formula	symmetry	functional	magnitude of C_Q(Co) [MHz]	highest pure quadrupole resonance frequency of cobalt [MHz]
CrCoP₂	Pmc2₁, no. 26	DFT (r2SCAN)	26.3	5.62